HSE06 gives Ga on Al's site next to Zn on Al's site in wurtzite AlN (P63mc) (charge 0, spin 1/2, about Cs symmetry, nucleus: Zn with 4 N at 1.96 to 2.21 Å, part of the defect, 2.21 Å from the atom with the most spin) a quadrupole coupling eQVzz/h of ⁶⁷Zn of 54.1 MHz, a field-gradient asymmetry η of 0.02, a net spin on the atom (in its Voronoi cell) of 0.048 electrons, a net s spin on the atom (in its PAW sphere) of -0.011 electrons, a net p spin on the atom (in its PAW sphere) of 0.016 electrons and a net d spin on the atom (in its PAW sphere) of 0.046 electrons.